According to DFT (r2SCAN), rhombohedral Cd₃NpO₆ in R3̄, #148 has an energy above hull of 0.0 meV/atom, a cohesive energy of 4.45 eV/atom, a density of 7.75 g/cm³ and a formation energy with spin-orbit coupling of -2.016 eV/atom.